First-principles data

At the r2SCAN+rVV10 level, Cs3SbAt [C2/m] shows an E above hull of 34 meV/atom, a mass per unit volume of 4.45 g/cm^3 and a formation energy per atom including spin-orbit coupling of -0.939 eV/atom.